| Compound | Case | Method | Remark | Result |
|---|---|---|---|---|
| pristine ruthenium (0001) substrate | N atom (bonded to 2 C and Si, and to Ru of the surface) of intact adsorbed SiMe3(NMe2), surface coverage 0.99 nm⁻² | r2SCAN ΔSCF on r2SCAN+rVV10 geometries | its lab check passed, but had no case like this | N 1s XPS peak position on a Fermi-referenced binding-energy scale calibrated with one measured line 399.37 eV |
| reaction ZrCpCl* → ZrCl* + (Cp)* on Si-terminated ZrSi2(021) (axes c < a < b) | - | rev-vdW-DF2 | this method puts whole depositions too far uphill | ΔE_rxn (species adsorbed separately) 1.06 eV |
| reduced-density amorphous InGaZnO4 (ρ = 4.75 g cm⁻³) | O atom (bonded to 1 In, 2 Ga and 1 Zn at 1.88 to 2.23 Å), sample 4, generated by quenching, no defect introduced | r2SCAN with semicore states | such values missed their lab check; a learned potential made the glass | C_Q(¹⁷O) 3.93 MHz |
| Ir(111)-(2×2) with 0.25 ML of O in fcc sites | C atom (bonded to 3 H and N; C-N 1.40 Å; one of 2 alike) of intact adsorbed SiMe2(NMe2)2, surface coverage 0.98 nm⁻² | PBEsol ΔSCF on r2SCAN+rVV10 geometries | not checked against measurements | vacuum-referenced C 1s binding-energy shift (work function of the adsorbate-free surface added) vs. gas-phase SiMe2(NMe2)2 (C bonded to 3 H and N) -0.50 eV |
| reaction CH* → C* + H* on Al/Sc-terminated Al3Sc(111) precovered with 14.6 N per nm² | 1.16 nm² surface supercell | harmonic transition-state theory on RPBE//rev-vdW-DF2 | the surface itself rearranges; the layer rearranges into a higher form than its reference, and a lower one may exist; the layer rearranges into a lower form than its reference; the layer has a lower arrangement that the search missed; the barrier may be too high, as the path starts above the reactants' lowest state; counts from the reactant's rearranged layer; may include a further rebuilding of the surface | common logarithm of the rate constant of the back reaction in s⁻¹ per site, at 300 °C and unit coverages -14.4 |
| α-cristobalite SiO2(101) with 4.9 single silanols per nm² | C atom (in C4H12N, which has no bond to the surface; bonded to 3 H and C; one of 2 alike) of reacted HNEt2 (turned into C4H12N (with H from the slab, with no bond to the surface)), coverage 0.61 per nm² | r2SCAN on r2SCAN+rVV10 geometries | other products may be lower | ground-state Bader charge of C -0.01 e; net Bader charge of the core-ionized carbon atom, core-hole charge included -1.12 e; core-hole-induced increase in the adsorbate's Bader electron count (overestimates CT) 0.06; spread of the C 1s initial-state shifts across like atoms (highest minus lowest) 0.12 eV |
| H-terminated Si(100)-(2×1), one H per surface dimer atom | reaction HfCp(OMe)3 → Hf(C5H5)(OMe)2* + OMe* (opening one of the surface's Si-Si bonds; HfCp(OMe)3 = (cyclopentadienyl)trimethoxohafnium), 1.18 nm² surface unit cell | r2SCAN+rVV10 | not checked against measurements | reaction energy from the separated reactants to the adsorbed products 1.13 eV |
| β-Si3N4(0001) with 6.0 × 10¹⁴ NH2/cm² and 6.0 × 10¹⁴ NH/cm² | etch step (*N)2TiF2 + H2O(g) → (*N)TiF2(OH) + *NH (H2O breaking the Ti-N back bond; once the site has reacted with 1 HF; Ti in place of the reacting Si atom; the site also has a dative bond to *NH2), 1.50 nm² supercell | r2SCAN+rVV10 | charges from the smooth valence density | net Bader charge on the Ti atom involved in the reaction at the transition state 2.30 e; net Bader charge on the N atom involved in the reaction at the transition state -2.07 e; net Bader charge on the O atom involved in the reaction at the transition state -1.26 e; net Bader charge on the H atom involved in the reaction at the transition state 0.55 e |
| gas-phase reaction Hf(NEtMe)4 + H2S → Hf(NEtMe)3(SH) + HNEtMe | - | ωB97M-V//PBE0-D3(BJ) | not checked against measurements; the barrier from the reactants' complex may be much higher | one-step activation enthalpy at 298 K relative to the separated reactants 7.7 kJ mol⁻¹; single-step activation free energy from separated reactants at 298 K and 1 bar 56 kJ mol⁻¹; single-step activation free energy from separated reactants at 500 K and 1 bar 90 kJ mol⁻¹; single-step activation free energy from separated reactants at 700 K and 1 bar 124 kJ mol⁻¹ |
| hydroxylated monoclinic HfO2(-111) surface (2.3 terminal OH/nm², 2.3 bridging OH/nm²) | surface Hf atom (bonded to 6 O, and to O of the adsorbate; 1.6 Å below the adsorbate-free surface's top heavy atom; one of 2 alike) beside the adsorbed product of the step O-H* + MoO2Cl2 → O-MoO2Cl* + HCl, surface coverage 0.76 nm⁻² | r2SCAN on r2SCAN+rVV10 geometries | the product may have lower forms | ground-state Bader charge of Hf 2.68 e; net Bader charge of the core-ionized hafnium atom, core-hole charge included 2.83 e |
| pristine (110) facet of Mo | ordered monolayer of the alkyne C10H18 (R-C≡CH → RCC* + ½ H2, R = octyl), 1-molecule cell, 3.58 molecules/nm² | rev-vdW-DF2 | this kind of calculation missed its lab check; such changes were mostly too negative | ΔΦ -0.88 eV |
| h-BN | H_i–V_B center, at the measured lattice, charge 0, spin 1, about C2v symmetry, nucleus: N with 3 B at 1.44 to 1.45 Å, 2.36 Å from the atom with the most spin, mean of 2 alike, the lower in isotropic coupling's size of 2 such | HSE06 | - | smallest-magnitude principal value of the ¹⁴N hyperfine tensor 5.17 MHz; ¹⁴N HFC principal value Aii (second largest in magnitude) 5.18 MHz; ¹⁴N hyperfine A-tensor eigenvalue with the largest absolute value 9.70 MHz; core contribution to A_iso(¹⁴N) -1.27 MHz |
| transition state in the aqueous cleavage of the In-O bond of In(OH)2(H2O)-OZn(OH)(H2O)2 (a cluster model of an oxide of In, Ga, Zn or Sn, such as IGZO or ITO) by water | 3 further explicit waters, in pure water, hydrolysis; at this point: In-O breaks | B3LYP-D4/C-PCM | - | In–O(leaving group) distance 3.070 angstrom; imaginary frequency magnitude 98 1/cm |
| non-crystalline In-Zn oxide of metal composition In:Zn = 1:3 | O atom (of a hydroxyl; neighbours Zn at 2.05 Å (which has 4 O), Zn at 2.06 Å (4 O), Zn at 2.08 Å (5 O); H at 0.985 Å; 0.98 Å from the defect) at interstitial H (charge +1; as a hydroxyl; nearest metals Zn at 2.5 Å, Zn at 2.5 Å, Zn at 2.6 Å, Zn at 2.6 Å and Zn at 2.6 Å) | r²SCAN | not checked against measurements; a learned potential made the glass; includes a lasting rearrangement of the glass; without the cell's charged background, about 0.2 eV higher per unit of positive charge; with the core hole its sign may differ | initial-state oxygen 1s core-electron binding energy minus its mean value in the film without defects 0.70 eV; O 1s BE shift (initial state only, same atom, defective minus pristine) 0.89 eV |
| clean (110) surface of tungsten | reaction Mo(NMe2)4 → C8H23MoN4* + H* (by C-H scission; Mo(NMe2)4 = tetrakis(dimethylamido)molybdenum) at a full inhibitor layer of (dimethylamino)trimethylsilane (bound by SiMe3(NMe2) → SiC5H14N* + ½ H2; 2.0 per nm²), at a gas pressure of 10 Pa, in a 1.48 nm² simulation cell | transition-state theory on optB88-vdW//r2SCAN+rVV10 | not checked against measurements; a product has no bond to the surface, and might desorb; an unconfirmed saddle; with estimated vibrations | log₁₀ of the net reaction rate per surface site (s⁻¹) at 150 °C, side reactions ignored -15.5; log₁₀ of the net reaction rate per surface site (s⁻¹) at 250 °C, side reactions ignored -13.7; log₁₀ of the net reaction rate per surface site (s⁻¹) at 350 °C, side reactions ignored -12.5 |
| gaseous SnMe2F | name: fluorodimethyltin | CCSD(T)//ωB97X-D3(BJ) | not checked against measurements | ionisation energy (vertical) 8.05 eV; adiabatic ionisation potential (AIP) 7.08 eV; VEA 1.56 eV; adiabatic electron affinity (EA_a) 2.17 eV; vertical detachment energy (VDE) of the anion 2.56 eV |